[r2SCAN meta-GGA] YScRh2 in Fm-3m: states at the Fermi level = 0.35 per eV per atom
[r2SCAN+U+rVV10] CrBiO4 in P21/c, no. 14: nearest neighbours (Cr–O) = 1.65 Å, nearest neighbours (Bi–O) = 2.24 Å